{"formula": "La5RhS4", "sg": "I4/mmm", "xc": "r2SCAN+rVV10", "interband contribution to ε2 at 3 eV": 6.9, "interband contribution to ε2 at 5 eV": 5.3}
{"formula": "CoRh2Te6", "sg": "C2/m", "xc": "r2SCAN+rVV10", "interband contribution to ε2 at 3 eV": 12, "interband contribution to ε2 at 5 eV": 5.6}
{"formula": "Ba4Mg3Ag", "sg": "P4/mmm", "xc": "r²SCAN", "interband contribution to ε2 at 0.5 eV": 38, "interband contribution to ε2 at 0.75 eV": 29, "interband contribution to ε2 at 1 eV": 16, "interband contribution to ε2 at 1.25 eV": 9.4, "interband contribution to ε2 at 1.5 eV": 6.8, "interband contribution to ε2 at 2 eV": 11}
{"formula": "LaAu3Zn4", "sg": "P4/mmm", "xc": "r²SCAN", "interband contribution to ε2 at 0.5 eV": 103, "interband contribution to ε2 at 0.75 eV": 72, "interband contribution to ε2 at 1 eV": 52, "interband contribution to ε2 at 1.25 eV": 30, "interband contribution to ε2 at 1.5 eV": 18, "interband contribution to ε2 at 2 eV": 11}